Calculated properties

When ZrWMo₂N₄ (P2/m, no. 10) (under an applied pressure of 1.5 GPa) is calculated with GGA-PBEsol, the density of states N(E) averaged over approximately EF ± 0.2 eV is 0.439 states/eV per atom.
When V₂RuCoSi₂ (R-3m, no. 166) ((0001) plane strained biaxially by -1%) is calculated with GGA-PBE, the density of states N(E) averaged over approximately EF ± 0.2 eV is 0.915 states/eV per atom.
When PbSi3C3Sn (P3m1) (on the lattice of GeSi3C3Sn) is calculated with GGA-PBE, the density of states N(E) averaged over approximately EF ± 0.2 eV is 0.385 states/eV per atom.
We ran SCAN on AgCuAl₃ (Cm, no. 8) and found that its density of states N(E) averaged over approximately EF ± 0.2 eV is 0.306 states/eV per atom.